Calculated properties

CsIn3Te5 (space group Cm) by r2SCAN+rVV10 -> density 5.28 g/cm³, cohesive energy 2.98 eV/atom
LiMg2MnO4 (space group C2/c) by r2SCAN+U -> density 4.00 g/cm³, states at Fermi level 0.033 per eV per atom